Simulation summary

Q: What does HSE06-D3(BJ)//r2SCAN+rVV10 give for the reaction Ga(CH3)* + F* + CH4(g) → Ga(CH3)2* + HF(g) at a top Ga atom (originally bonded to 5 F) on non-crystalline GaF3 (surface unit cell of 1.39 nm²) (remark: not checked against measurements; a state may be metastable; one site of one small amorphous model)?
A: The reaction energy of the ligand's uptake is 1.76 eV.

Task: estimate the PBE0-D3(BJ)//ωB97X-D3(BJ) result for gaseous RuOBr (name: bromooxoruthenium) (remark: not checked against measurements; a ground state's spin is unsure; lacks the spin-orbit correction).
Answer: vertical ionization energy 9.48 eV